Calculated properties

Compound	Space group	Case	Method	Remark	Result	observed
orthorhombic PbTa2O6 (lead metatantalate)	Pnma, #62	-	DFT (r2SCAN)	-	average volume per atom 13.4 Å^3/atom	-
rhombohedral HfScN2	R-3m, #166	-	the RPA on formation and cohesion (on r2SCAN's orbitals)	-	energy of formation from the elements within the RPA -1.98 eV atom⁻¹; RPA cohesive energy 6.94 eV atom⁻¹	-
CsSr2As	R-3m	-	optB86b-vdW	-	crystal density 2.93 g/cc; N(E_F) 1.05 per eV per atom	-
hexagonal SnCoHf	P-62m, #189	-	r2SCAN+DMFT at 600 K with a fixed double counting	with mostly assumed scattering	paramagnetic DMFT electronic thermal conductivity at 600 K 10.4 W m-1 K-1	-
triclinic Al2GaSI5	P-1, #2	-	hybrid DFT (HSE06)	-	calculated E_g (direct) 3.90 eV	-
cubic SnSc3N	Pm-3m, #221	-	DFT-PBEsol	-	modulus of rigidity 84 GPa; E-modulus 204 GPa	-
monoclinic V2NiAg2O7	C2/c, #15	-	r2SCAN+U	-	crystal density 5.22 g/cc; E_compound − E_competing phases 46 meV/atom	-
cubic SnHf3O8	P-43m, #215	-	DFT-PBEsol	-	magnetic moment per atom 0.00 Bohr magnetons per atom	-
PdSn2O6	P42/mnm	-	DFT (r2SCAN)	-	calculated band gap 1.19 eV	-
K3LiGeO4	P21/c	-	DFT (r2SCAN)	-	E_form -1.92 eV atom⁻¹	-
orthorhombic ZnCs2Te2	Ibam, #72	temperature: 300	DFT (r2SCAN)	-	largest principal value of the r2SCAN BTE lattice thermal conductivity tensor at 300 K 1.23 W m-1 K-1; lattice contribution to the thermal conductivity at 300 K (directional average, single isotope per element, r2SCAN + BTE) 0.72 W m-1 K-1; four-phonon scattering fraction for heat-carrying modes at 300 K from the Boltzmann transport equation with r2SCAN 9.9 %; mean free path above which phonons carry half of the heat at 300 K (Boltzmann transport, r²SCAN) 18.4 nm; κ_ph,a (300 K, r2SCAN BTE) 0.54 W m-1 K-1; lattice thermal cond. κ_latt ∥ b (T = 300 K, r2SCAN, Boltzmann eq.) 0.40 W m-1 K-1	-
cubic Zn4Ni3Ge4	P-43m, #215	-	DFT (r2SCAN)	-	crystal density 7.22 g/cc; E_coh 3.31 eV atom⁻¹; N(E_F) 0.412 per eV per atom	-
rhombohedral GaAuK2	R3m, #160	-	r2SCAN+rVV10	-	E_form -0.19 eV atom⁻¹	-
orthorhombic MgB2S4	Imma, #74	-	DFT (r2SCAN)	-	magnetic moment per atom 0.00 Bohr magnetons per atom	-
TaOCl3	P21/m	-	r2SCAN+rVV10	-	E_form -2.03 eV atom⁻¹	TaOCl3 (phase not stated): formation enthalpy = -213.3 kcal/mol, or -1.85 eV/atom (298 K)
hexagonal BeZr2P2	P63/mmc, #194	spin-orbit: if heavy	DFT (r2SCAN)	-	electrical resistivity of a square nanowire 8 nm wide at 300 K (r2SCAN, with any SOC correction) 45.2 μΩ-cm	-
Cs6K4Pd3Pt2C10	P1	-	DFT (r2SCAN)	-	E_form -0.09 eV atom⁻¹	-
orthorhombic SnTm2S5(010)	Imm2, #44	-	DFT (r2SCAN)	-	surface formation energy 0.12 J/m^2	-
BePtO3	R-3c	(01-18) surface	DFT (r2SCAN)	-	surface formation energy 1.88 J/m^2	-
rhombohedral InScO3	R-3, #148	-	G0W0 from r2SCAN, with spin-orbit coupling where it matters, at 300 K	-	G0W0 hole density-of-states effective mass 10.25 m_e	-
orthorhombic VTiO4	Aem2, #39	-	HSE06, on the structure from r2SCAN	-	optical dielectric constant 5.00	-
monoclinic NbAgCs2Te4	C2, #5	-	hybrid DFT (HSE06)	-	calculated band gap 1.68 eV	-
triclinic MoWO6	P1, #1	-	r2SCAN+U	-	B_0 41 GPa	-
tetragonal Fe3CoS4	I-42m, #121	-	DFT (r2SCAN)	-	crystal density 3.97 g/cc; E_coh 4.32 eV atom⁻¹; N(E_F) 0.033 per eV per atom	-